{"compound": "monoclinic Ta2MoS6", "space_group": "Cm", "method": "GGA-PBEsol", "phonon contribution to the resistivity at room temperature along the best-conducting axis, including spin-orbit effects [uOhm cm]": 73.41, "ρ_max/ρ_min over crystal directions (SOC included)": 26.35, "electrical resistivity due to phonon scattering at 77 K in the Ziman approximation, with spin-orbit interaction [uOhm cm]": 16.74, "phonon-limited temperature coefficient of resistivity α (300 K, SOC included) [% per K]": 0.370, "Drude scattering time τ at room temperature (with SOC) [fs]": 5.9, "plasma frequency (PBEsol+SOC) [eV]": 2.78}
{"compound": "orthorhombic Ti3Ta2B6", "space_group": "Cmmm", "method": "GGA-PBEsol", "phonon contribution to the resistivity at room temperature along the best-conducting axis, including spin-orbit effects [uOhm cm]": 7.66, "ρ_max/ρ_min over crystal directions (SOC included)": 2.78, "electrical resistivity due to phonon scattering at 77 K in the Ziman approximation, with spin-orbit interaction [uOhm cm]": 0.79, "phonon-limited temperature coefficient of resistivity α (300 K, SOC included) [% per K]": 0.487, "Drude scattering time τ at room temperature (with SOC) [fs]": 22.6, "plasma frequency (PBEsol+SOC) [eV]": 4.19}